Simulation summary

Formula	Symmetry	System	Theory	Remark	Result	experimental value
magnesium rhodium germanide (MgRhGe2)	#63	-	the RPA on a reaction (on r²SCAN's orbitals)	-	energy to give off solid Mg by the RPA 0.52 eV per Mg atom	-
(100)-oriented orthorhombic germanium(II) sulfide surface	#62	-	r²SCAN+rVV10	-	surface energy 0.2 J/m2	-
Co-In compound CoIn2	#70	-	DFT-PBEsol	-	net magnetic moment 0.0 μB/atom	-
strontium ruthenium oxide (Sr2Ru3O8)	#12	-	DFT-r2SCAN	-	net magnetic moment 0.0 μB/atom	-
ordered ZnTe0.5Se0.5	#115	-	DFT-HSE06	-	computed band gap 1.9 eV	ZnTe0.5Se0.5 (alloy, F-43m): band gap 2.3 eV
lanthanum aluminum germanide (La3Al2Ge2)	#71	-	DFT-r2SCAN	-	largest atomic moment 0.20 μB; magnetisation 0.00 T; size of the spin polarisation at Fermi level 0.00 %; lead of parallel spins over the best other order -5 meV per magnetic atom	-
ZnV2O6	Pbcn	-	r²SCAN+U	-	shear modulus 62 GPa; Young's modulus 166 GPa	-
strontium copper selenide (SrCu2Se2)	#164	-	AFQMC on cohesion (against r²SCAN)	-	correction by AFQMC to the cohesive energy -0.12 eV per atom	-
Ga4Ge3O12	#2	-	DFT-HSE06	-	computed least direct gap 4.05 eV	-
SrSi2 (strontium disilicide)	#212	-	DFT-r2SCAN	-	shear modulus 35 GPa; Young's modulus 89 GPa	-
(001)-oriented delta′-dititanium nitride surface	-	-	DFT-r2SCAN	-	work function 3.6 eV	-
Ba2NbO3N	Pnma	start: r²SCAN	G₀W₀@r²SCAN	-	least direct gap by G0W0 from r2SCAN 4.73 eV; excess of the least direct gap over the band gap by G0W0 from r2SCAN 0.00 eV	-
Y-Zr-Fe compound YZrFe4	#216	-	DFT-r2SCAN	-	net magnetic moment 1.2 μB/atom	-
ZnFeO(PO4)	#9	-	r²SCAN+U	-	net magnetic moment 0.0 μB/atom	-
sodium cobalt sulfide (NaCo2S4)	#6	-	DFT-r2SCAN	-	volume 18 Å³/atom	-
(01-15)-oriented Li2HfTeO6 surface	#146	-	DFT-r2SCAN	-	surface energy 1.5 J/m2	-
CsCl-type CsI	Pm-3m	-	DFT-HSE06	-	computed least direct gap 4.89 eV	band gap 6.2 eV
YB2C2	#127	-	DFT-r2SCAN	-	formation energy -0.5 eV/atom	-
magnesium vanadium oxide (Mg2VO4)	#141	-	DFT-r2SCAN	the magnetic order is undecided	net magnetic moment 0.1 μB/atom	-
MnS (manganese monosulfide)	#194	-	DFT-r2SCAN	-	density 4.24 g/cm³; energy above competing phases 30 meV/atom; cohesive energy 4.18 eV/atom	MnS (Fm-3m): cohesive energy 773.7 kJ/mol (298.15 K, atomisation enthalpy at 298 K); MnS (rock salt, Fm-3m): density 4.0546 g/cm³ (298 K, X-ray density)
GeSb4Se4	#164	-	r²SCAN+rVV10	-	volume 27 Å³/atom	-
TiNiAs	Pnma	compare: elements	DFT (LDA)	-	volume in LDA 12.99 Å³ per atom; formation energy in LDA -0.877 eV per atom	-
La2B4O9	#2	-	DFT-r2SCAN	-	volume 10 Å³/atom	-
perovskite sodium metaantimonate	-	-	DFT-HSE06	-	computed band gap 3.0 eV	NaSbO3 (ilmenite, R-3): band gap 3.6 eV
rubidium cerium oxide (Rb2CeO3)	#12	-	DFT-HSE06	-	computed band gap 4.2 eV	-
platinum selenide (PtSe)	#131	-	AFQMC on the volume (with the RPA's size correction)	-	bulk modulus by AFQMC 111 GPa; volume by AFQMC 21.31 Å³ per atom; correction by AFQMC to the volume -1.6 %	-
Ba2LaSbO6	#148	-	DFT-HSE06	-	formation energy -2.7 eV/atom	-
cubic SrVO3	-	-	r²SCAN+DMFT at 600 K, paramagnetic	-	largest instantaneous local moment along one axis by DMFT 1.56 μB; paramagnet's largest lasting local moment along one axis by DMFT 0.39 μB; gap of the paramagnet by DMFT 0.0 eV	-
CaFeOSe	Cmc21	-	DFT-r2SCAN	-	formation energy -1.8 eV/atom	-
Sc2TeSe2	Fddd	-	DFT-r2SCAN	-	shear modulus 31 GPa; Young's modulus 77 GPa	-
smithsonite (zinc(II) carbonate)	#167	-	r²SCAN+rVV10	-	density 4.51 g/cm³; energy above competing phases -127 meV/atom; cohesive energy 5.21 eV/atom	density 4.3 g/cm³ (smithsonite)
calcium cobalt boride (CaCoB)	#129	-	r²SCAN+rVV10	-	net magnetic moment 0.0 μB/atom	-